DFT results

When the neutral Ga vacancy (V(Ga)) (site 2 of 5) in trigonal Ga₅AlAs₆ (gallium aluminum arsenide) [#156] (36-atom cell, chemical potentials of the pure elements) is calculated with DFT (PBE) (remark: doubtful), the formation energy is 3.26 eV.